Calculated properties

According to rMS-RPBEl, Al4ScLa (space group F-43m, No. 216) has a density of states within about 0.4 eV of the Fermi energy of 0.599 states/eV per atom.